DFT results

Calculations on YbBr3 (ytterbium(III) bromide) (C2/m, no. 12) with r²SCAN+rVV10 yield a mean Bader basin volume V_Bader of Yb of 14.6 Å³ and a mean Bader basin volume V_Bader of Br of 38.5 Å³. With r²SCAN+U, we obtain for CuNiAuO4 (Imma, no. 74) a mean Bader basin volume V_Bader of Cu of 12.5 Å³, a mean Bader basin volume V_Bader of Ni of 8.6 Å³, a mean Bader basin volume V_Bader of Au of 12.7 Å³ and a mean Bader basin volume V_Bader of O of 11.2 Å³. With r²SCAN+rVV10, we obtain for C12H8CuI2N2O4 (P21/c, no. 14) a mean Bader basin volume V_Bader of N of 12.7 Å³, a mean Bader basin volume V_Bader of H of 5.9 Å³, a mean Bader basin volume V_Bader of Cu of 11.5 Å³, a mean Bader basin volume V_Bader of C of 10.0 Å³, a mean Bader basin volume V_Bader of O of 16.5 Å³ and a mean Bader basin volume V_Bader of I of 48.9 Å³. With r²SCAN+rVV10, we obtain for CsLu5Se8 (C2/m, no. 12) a mean Bader basin volume V_Bader of Cs of 39.0 Å³, a mean Bader basin volume V_Bader of Lu of 14.5 Å³ and a mean Bader basin volume V_Bader of Se of 35.5 Å³. Calculations on C18H30O24Zn3 (C2, no. 5) with r²SCAN+rVV10 yield a mean Bader basin volume V_Bader of Zn of 8.9 Å³, a mean Bader basin volume V_Bader of H of 2.5 Å³, a mean Bader basin volume V_Bader of C of 7.9 Å³ and a mean Bader basin volume V_Bader of O of 16.5 Å³. Calculations on GdHIF (R-3m, no. 166) with r²SCAN+rVV10 yield a mean Bader basin volume V_Bader of Gd of 15.2 Å³, a mean Bader basin volume V_Bader of H of 8.4 Å³, a mean Bader basin volume V_Bader of I of 40.4 Å³ and a mean Bader basin volume V_Bader of F of 11.6 Å³. Calculations on Pt2Ag5Au4 (P2/m, no. 10) with r2SCAN meta-GGA yield a mean Bader basin volume V_Bader of Pt of 17.2 Å³, a mean Bader basin volume V_Bader of Ag of 16.6 Å³ and a mean Bader basin volume V_Bader of Au of 18.5 Å³. With r2SCAN meta-GGA, we obtain for NdCo4B (P6/mmm) a mean Bader basin volume V_Bader of Nd of 17.3 Å³, a mean Bader basin volume V_Bader of Co of 12.7 Å³ and a mean Bader basin volume V_Bader of B of 8.5 Å³. With r2SCAN meta-GGA, we obtain for BaAu4Al (C2/m, no. 12) a mean Bader basin volume V_Bader of Ba of 26.1 Å³, a mean Bader basin volume V_Bader of Au of 26.3 Å³ and a mean Bader basin volume V_Bader of Al of 6.5 Å³. With r2SCAN meta-GGA, we obtain for CrRh5Zn2 (I4/mmm) a mean Bader basin volume V_Bader of Cr of 9.6 Å³, a mean Bader basin volume V_Bader of Rh of 15.3 Å³ and a mean Bader basin volume V_Bader of Zn of 10.8 Å³. With r²SCAN+rVV10, we obtain for Fr2EuH4 (I4/mmm, no. 139) a mean Bader basin volume V_Bader of Fr of 45.3 Å³, a mean Bader basin volume V_Bader of Eu of 21.8 Å³ and a mean Bader basin volume V_Bader of H of 16.2 Å³. With r²SCAN+U+rVV10, we obtain for CsCaMn2Br8 (P-3) a mean Bader basin volume V_Bader of Cs of 39.7 Å³, a mean Bader basin volume V_Bader of Ca of 13.6 Å³, a mean Bader basin volume V_Bader of Mn of 14.4 Å³ and a mean Bader basin volume V_Bader of Br of 38.9 Å³. With r2SCAN meta-GGA, we obtain for Pd2Pt4Au (C2/m, no. 12) a mean Bader basin volume V_Bader of Pd of 14.1 Å³, a mean Bader basin volume V_Bader of Pt of 15.9 Å³ and a mean Bader basin volume V_Bader of Au of 16.2 Å³. With r²SCAN+rVV10, we obtain for Ga2GePo (I-42d, no. 122) a mean Bader basin volume V_Bader of Ga of 20.8 Å³, a mean Bader basin volume V_Bader of Ge of 26.9 Å³ and a mean Bader basin volume V_Bader of Po of 41.4 Å³. With r2SCAN meta-GGA, we obtain for MgGa2Al (P4/mmm, no. 123) a mean Bader basin volume V_Bader of Mg of 6.0 Å³, a mean Bader basin volume V_Bader of Ga of 23.0 Å³ and a mean Bader basin volume V_Bader of Al of 17.7 Å³. With r2SCAN meta-GGA, we obtain for VRhSb (F-43m, no. 216) a mean Bader basin volume V_Bader of V of 11.7 Å³, a mean Bader basin volume V_Bader of Rh of 20.8 Å³ and a mean Bader basin volume V_Bader of Sb of 23.3 Å³. With r²SCAN+rVV10, we obtain for C4H4N6O5 (P21/c, no. 14) a mean Bader basin volume V_Bader of C of 6.4 Å³, a mean Bader basin volume V_Bader of H of 2.4 Å³, a mean Bader basin volume V_Bader of O of 15.1 Å³ and a mean Bader basin volume V_Bader of N of 11.1 Å³. Calculations on TiV14Cr (Cmmm) with r2SCAN meta-GGA yield a mean Bader basin volume V_Bader of Ti of 11.3 Å³, a mean Bader basin volume V_Bader of V of 13.5 Å³ and a mean Bader basin volume V_Bader of Cr of 15.8 Å³. Calculations on PdPt2P (Cmcm) with r2SCAN meta-GGA yield a mean Bader basin volume V_Bader of Pd of 15.4 Å³, a mean Bader basin volume V_Bader of Pt of 16.9 Å³ and a mean Bader basin volume V_Bader of P of 11.1 Å³. Calculations on ZrRhIrIn (F-43m, no. 216) with r2SCAN meta-GGA yield a mean Bader basin volume V_Bader of Zr of 12.5 Å³, a mean Bader basin volume V_Bader of Rh of 18.6 Å³, a mean Bader basin volume V_Bader of Ir of 22.1 Å³ and a mean Bader basin volume V_Bader of In of 15.2 Å³. Calculations on Mn4ZnInC2 (P-6m2, no. 187) with r2SCAN meta-GGA yield a mean Bader basin volume V_Bader of Mn of 10.4 Å³, a mean Bader basin volume V_Bader of Zn of 16.5 Å³, a mean Bader basin volume V_Bader of In of 19.8 Å³ and a mean Bader basin volume V_Bader of C of 9.8 Å³. With r2SCAN meta-GGA, we obtain for Sc4Zr3TaN8 (R-3m) a mean Bader basin volume V_Bader of Sc of 8.8 Å³, a mean Bader basin volume V_Bader of Zr of 11.1 Å³, a mean Bader basin volume V_Bader of Ta of 11.4 Å³ and a mean Bader basin volume V_Bader of N of 12.9 Å³. Calculations on Y2NiAl4Ge2 (I4/mmm, no. 139) with r2SCAN meta-GGA yield a mean Bader basin volume V_Bader of Y of 16.5 Å³, a mean Bader basin volume V_Bader of Ni of 30.6 Å³, a mean Bader basin volume V_Bader of Al of 9.7 Å³ and a mean Bader basin volume V_Bader of Ge of 31.2 Å³. With r²SCAN+rVV10, we obtain for Ag2IF (Cmce, no. 64) a mean Bader basin volume V_Bader of Ag of 18.1 Å³, a mean Bader basin volume V_Bader of I of 33.0 Å³ and a mean Bader basin volume V_Bader of F of 13.9 Å³.